Simulation summary

Compound	Symmetry	Functional	Remark	Result
AgHgS	No. 12	r²SCAN+rVV10 shifted to the HSE06 gap	-	calculated offset of the absorption onset above the band gap 0.20 eV; direct-transition absorption onset at α = 10 × 10⁴ cm⁻¹ 2.56 eV; α at 589 nm (direct transitions only) 2.1 per μm; ideal PCE at 0.5 μm absorber thickness (direct transitions only) 20.6 %
Ra2GdCu2CoO7	Pmmm	r²SCAN+U shifted to the HSE06 gap	-	calculated offset of the absorption onset above the band gap 0.59 eV; direct-transition absorption onset at α = 10 × 10⁴ cm⁻¹ 2.43 eV; α at 589 nm (direct transitions only) 0.11 per μm; ideal PCE at 0.5 μm absorber thickness (direct transitions only) 13.1 %
NH4WCl6	C2/c	r²SCAN+U+rVV10 shifted to the HSE06 gap	-	calculated offset of the absorption onset above the band gap 0.15 eV; direct-transition absorption onset at α = 10 × 10⁴ cm⁻¹ 2.52 eV; α at 589 nm (direct transitions only) 0.41 per μm; ideal PCE at 0.5 μm absorber thickness (direct transitions only) 20.3 %
Cs₂GaNaP₂	No. 72	r²SCAN+rVV10 shifted to the HSE06 gap	-	calculated offset of the absorption onset above the band gap 0.21 eV; direct-transition absorption onset at α = 10 × 10⁴ cm⁻¹ 2.82 eV; α at 589 nm (direct transitions only) 0.00 per μm; ideal PCE at 0.5 μm absorber thickness (direct transitions only) 13.6 %
ordered W₀.₂₅Mo₀.₇₅Te₁.₅Se₀.₅	No. 156	r²SCAN+rVV10 shifted to the HSE06 gap	-	calculated offset of the absorption onset above the band gap 0.90 eV; direct-transition absorption onset at α = 10 × 10⁴ cm⁻¹ 1.61 eV; α at 589 nm (direct transitions only) 32 per μm; ideal PCE at 0.5 μm absorber thickness (direct transitions only) 5.0 %
MnN₂Sr	No. 64	r²SCAN shifted to the HSE06 gap	-	calculated offset of the absorption onset above the band gap 0.32 eV; direct-transition absorption onset at α = 10 × 10⁴ cm⁻¹ 1.20 eV; α at 589 nm (direct transitions only) 26 per μm; ideal PCE at 0.5 μm absorber thickness (direct transitions only) 21.5 %
CdOH	C2/m	r²SCAN+rVV10 shifted to the HSE06 gap	-	calculated offset of the absorption onset above the band gap 1.85 eV; direct-transition absorption onset at α = 10 × 10⁴ cm⁻¹ 3.25 eV; α at 589 nm (direct transitions only) 0.00 per μm; ideal PCE at 0.5 μm absorber thickness (direct transitions only) 1.6 %
AgSe₄Tl₂U	No. 10	r²SCAN+rVV10 shifted to the HSE06 gap	-	calculated offset of the absorption onset above the band gap 0.14 eV; direct-transition absorption onset at α = 10 × 10⁴ cm⁻¹ 1.47 eV; α at 589 nm (direct transitions only) 23 per μm; ideal PCE at 0.5 μm absorber thickness (direct transitions only) 25.1 %
Tl2Cu2ThTe4	C2/m	r²SCAN+rVV10 shifted to the HSE06 gap	-	calculated offset of the absorption onset above the band gap 0.49 eV; direct-transition absorption onset at α = 10 × 10⁴ cm⁻¹ 2.26 eV; α at 589 nm (direct transitions only) 5.1 per μm; ideal PCE at 0.5 μm absorber thickness (direct transitions only) 19.5 %
Tl3Ho2BiTe6	C2/m	r²SCAN+rVV10 shifted to the HSE06 gap	4f levels left out	calculated offset of the absorption onset above the band gap 0.92 eV; direct-transition absorption onset at α = 10 × 10⁴ cm⁻¹ 2.22 eV; α at 589 nm (direct transitions only) 6.3 per μm; ideal PCE at 0.5 μm absorber thickness (direct transitions only) 10.5 %
Bi₂Te₃	No. 160	r²SCAN shifted to the HSE06 gap with spin–orbit coupling	-	calculated offset of the absorption onset above the band gap 0.05 eV; direct-transition absorption onset at α = 10 × 10⁴ cm⁻¹ 1.00 eV; α at 589 nm (direct transitions only) 81 per μm; ideal PCE at 0.5 μm absorber thickness (direct transitions only) 6.9 %
O₃TiV	No. 161	r²SCAN+U shifted to the HSE06 gap	-	calculated offset of the absorption onset above the band gap 0.43 eV; direct-transition absorption onset at α = 10 × 10⁴ cm⁻¹ 1.71 eV; α at 589 nm (direct transitions only) 58 per μm; ideal PCE at 0.5 μm absorber thickness (direct transitions only) 19.1 %
Po₂RbSc	No. 166	r²SCAN+rVV10 shifted to the HSE06 gap	-	calculated offset of the absorption onset above the band gap 0.56 eV; direct-transition absorption onset at α = 10 × 10⁴ cm⁻¹ 2.03 eV; α at 589 nm (direct transitions only) 13 per μm; ideal PCE at 0.5 μm absorber thickness (direct transitions only) 15.9 %
CoLiO₈Se₂	No. 12	r²SCAN+U shifted to the HSE06 gap	-	calculated offset of the absorption onset above the band gap 0.12 eV; direct-transition absorption onset at α = 10 × 10⁴ cm⁻¹ 2.98 eV; α at 589 nm (direct transitions only) 0.00 per μm; ideal PCE at 0.5 μm absorber thickness (direct transitions only) 9.0 %
BaBr₈Co₂Cs	No. 2	r²SCAN+U+rVV10 shifted to the HSE06 gap	-	calculated offset of the absorption onset above the band gap 0.00 eV; direct-transition absorption onset at α = 10 × 10⁴ cm⁻¹ 3.98 eV; α at 589 nm (direct transitions only) 5.0 per μm; ideal PCE at 0.5 μm absorber thickness (direct transitions only) 31.6 %
MgRuTeO6	P42nm	r²SCAN shifted to the HSE06 gap	-	calculated offset of the absorption onset above the band gap 0.10 eV; direct-transition absorption onset at α = 10 × 10⁴ cm⁻¹ 3.24 eV; α at 589 nm (direct transitions only) 0.00 per μm; ideal PCE at 0.5 μm absorber thickness (direct transitions only) 11.3 %
N₂NaNb	No. 166	r²SCAN shifted to the HSE06 gap	-	calculated offset of the absorption onset above the band gap 0.31 eV; direct-transition absorption onset at α = 10 × 10⁴ cm⁻¹ 2.27 eV; α at 589 nm (direct transitions only) 0.00 per μm; ideal PCE at 0.5 μm absorber thickness (direct transitions only) 15.1 %
Cs₃Nd₂TbTe₆	No. 12	r²SCAN+rVV10 shifted to the HSE06 gap	4f levels left out	calculated offset of the absorption onset above the band gap 0.76 eV; direct-transition absorption onset at α = 10 × 10⁴ cm⁻¹ 2.74 eV; α at 589 nm (direct transitions only) 0.00 per μm; ideal PCE at 0.5 μm absorber thickness (direct transitions only) 6.7 %
GeI₆TlV	No. 149	r²SCAN+U+rVV10 shifted to the HSE06 gap	-	calculated offset of the absorption onset above the band gap 0.27 eV; direct-transition absorption onset at α = 10 × 10⁴ cm⁻¹ 0.78 eV; α at 589 nm (direct transitions only) 4.5 per μm; ideal PCE at 0.5 μm absorber thickness (direct transitions only) 11.8 %
CeN₄Rb₂U	No. 10	r²SCAN shifted to the HSE06 gap	-	calculated offset of the absorption onset above the band gap 0.59 eV; direct-transition absorption onset at α = 10 × 10⁴ cm⁻¹ 3.31 eV; α at 589 nm (direct transitions only) 0.00 per μm; ideal PCE at 0.5 μm absorber thickness (direct transitions only) 3.1 %
FrAgPuS3	Cmcm	r²SCAN+rVV10 shifted to the HSE06 gap	-	calculated offset of the absorption onset above the band gap 0.29 eV; direct-transition absorption onset at α = 10 × 10⁴ cm⁻¹ 1.77 eV; ideal PCE at 0.5 μm absorber thickness (direct transitions only) 23.8 %
AgCaFeLaO₆	No. 7	r²SCAN+U shifted to the HSE06 gap	-	calculated offset of the absorption onset above the band gap 0.07 eV; direct-transition absorption onset at α = 10 × 10⁴ cm⁻¹ 2.01 eV; α at 589 nm (direct transitions only) 17 per μm; ideal PCE at 0.5 μm absorber thickness (direct transitions only) 28.1 %
NaYTe2	R-3m	r²SCAN+rVV10 shifted to the HSE06 gap	-	calculated offset of the absorption onset above the band gap 1.13 eV; direct-transition absorption onset at α = 10 × 10⁴ cm⁻¹ 3.10 eV; α at 589 nm (direct transitions only) 0.00 per μm; ideal PCE at 0.5 μm absorber thickness (direct transitions only) 2.7 %
Tl2MnZr2Te6	C2/m	r²SCAN+rVV10 shifted to the HSE06 gap	-	calculated offset of the absorption onset above the band gap 0.41 eV; direct-transition absorption onset at α = 10 × 10⁴ cm⁻¹ 1.26 eV; α at 589 nm (direct transitions only) 31 per μm; ideal PCE at 0.5 μm absorber thickness (direct transitions only) 16.1 %